DFT results

GGA-PBEsol run on InAl4PSb4 (space group I-4), at 1 GPa finished: harmonic average of the effective mass of holes over crystal directions = 0.208 m_e, arithmetic mean of the Voigt and Reuss shear moduli = 29.53 GPa, E_VRH = 76.31 GPa, C11 = 94.35 GPa, C12 = 41.37 GPa
HSE06+D3 run on SnBiSe3 (space group R-3) finished: volume = 29.9 Å3/atom
GGA-PBE run on NdNi4Sn2 (space group I4/mcm) finished: volume = 16.8 Å3/atom
SevenNet-l3i5 (machine-learned potential) run on cobalt metaphosphate (CoP2O6) (space group P-31m), on the lattice of CoAs2O6 finished: bulk modulus K = 74 GPa
GGA-PBEsol run on Mn5Zn (space group Cmmm) finished: bulk modulus K = 214 GPa
DD-r2SCANH run on dimorphite (tetraarsenic trisulfide), +1% biaxial strain in the (001) plane, other dimensions held finished: computed band-gap energy = 3.64 eV
GGA-PBEsol run on Ti3TaAl2N2 (space group P-6m2) finished: mean density of states in a window of roughly ±0.4 eV centred on EF = 0.436 states/eV per atom
r2SCAN meta-GGA run on Sr3Sb2O8 (space group R-3m), +2% biaxial strain in the (0001) plane, other dimensions held finished: nearest-neighbor distance averaged over all atoms = 2.018 Å, minimum distance from Sb to its nearest neighbors = 1.869 Å, maximum first-shell Sb–neighbour separation r_max = 1.892 Å
MGGAC run on CsCaSbCl6 (space group P312) finished: strong-absorption edge at α = 10 × 10⁴ cm⁻¹ = 4.191 eV, optical reflectance for 589 nm light = 7.700 %, optical constant n at 589 nm = 1.768, k at 589 nm = 0.000, optical constant n at 193 nm = 2.075, k at 193 nm = 0.655
PET-MAD-S 1.6 (machine-learned potential) run on Mg4Hf4Cu3AgIn4 (space group P-43m) finished: arithmetic mean of the Voigt and Reuss shear moduli = 32.36 GPa, E_VRH = 86.43 GPa, C11 = 112.7 GPa, C12 = 74.91 GPa, C44 = 46.37 GPa, ν (Hill average) = 0.335
GAM run on Pt5GeP (space group P4/mmm) finished: E_form = -0.41 eV per atom
r2SCAN+D3(BJ) run on SiSeS (space group P-4m2) finished: arithmetic mean of the Voigt and Reuss shear moduli = 20.07 GPa, E_VRH = 50.51 GPa, C11 = 171.4 GPa, C12 = -6.57 GPa, C13 = 10.33 GPa